Computed values

Crystal & System & Method & Remark & Initial-state oxygen 1s core-electron binding energy minus its mean value in the film without defects [eV] & Initial-state chemical shift of the O 1s XPS binding energy from the same atom's defect-free value [eV] \\
\hline
amorphous phase of In-Ga-Zn-O with 2:3:1 cation stoichiometry & O atom (bonded to 3 In and 1 Ga; to 3 In and 1 Zn without the defect; 2.49 Å from the defect) at an O vacancy holding one H (charge +1; as H on metal; the missing O was bonded to 1 In, 1 Ga and 1 Zn; nearest metals In at 1.7 Å, Zn at 2.1 Å, Ga at 2.4 Å, In at 3.2 Å and In at 3.4 Å) & DFT (r2SCAN) & not checked against measurements; a learned potential made the glass; includes a lasting rearrangement of the glass; without the cell's charged background, about 0.2 eV higher per unit of positive charge; with the core hole its sign may differ & 0.75 & 0.26 \\